DFT results

1. amorphous SiO2 slab bearing 4.1 OH per square nanometer of surface, band of the rock of CH3 bonded to N (the lower in wavenumber of 2 such; one mode per cell) at the reacting site after the step (O)2Hf(NEtMe)2* + H2O → (O)2Hf(NEtMe)(OH)* + HNEtMe (earlier: Hf(NEtMe)4 binds at O-H and loses NEtMe as HNEtMe, then the grafted group loses NEtMe as HNEtMe to another O-H), cell area 1.5 nm²: rev-vdW-DF2 (remark: such values missed their lab check in r2SCAN+rVV10; one small patch, and a learned potential made the glass; the product may have lower forms) ω_harm 1093 cm⁻¹